| compound | space group | case | method | net spin moment of the cell [μB] | largest spin moment on one atom [μB] |
|---|---|---|---|---|---|
| magnesium zinc oxide (MgZn6O7) | #44 | neutral V_{Zn} (site 1 of 3), supercell of 28 atoms | SCAN+rVV10 | 1.998 | 0.374 |